Simulation summary

trigonal SSe5Ti2Zr [P3m1], Bi-for-Se substitution (site 3 of 5), 5% Bi doping; DFT (r2SCAN); density of states within about 0.4 eV of the Fermi energy: 0.295 states/eV per atom